formula	space group	system	method	remark	log10 of the equilibrium concentration of dissolved Ar in atoms per host atom at 100 °C	log10 of the equilibrium concentration of dissolved Ar in atoms per host atom at 400 °C	log10 of the equilibrium concentration of dissolved Ar in atoms per host atom at 800 °C
pentatitanium trisilicide (Ti5Si3)	P6_3/mcm, no. 193	Ar_i defect, p(Ar) = 1 bar, compound formation neglected	r²SCAN	not checked against measurements	-73.5	-44.1	-30.4
platinum (Pt)	Fm-3m, no. 225	vacancy-trapped argon, 1 bar Ar, equilibrium vacancies, compound phases excluded	r²SCAN+rVV10 on rescaled r²SCAN geometries	not checked against measurements; run without spin, though r2SCAN would give the crystal moments	-83.9	-49.6	-33.6
iridium dioxide (IrO2)	P4_2/mnm, no. 136	Ar_i defect, p(Ar) = 1 bar, compound formation neglected	r²SCAN	not checked against measurements	-132.2	-76.6	-50.8
TaN	P-62m	interstitial Ar, under 1 bar of Ar, if no compound forms	r²SCAN	not checked against measurements; the small cell strains the interstitial, raising its energy	-188.1	-107.7	-70.5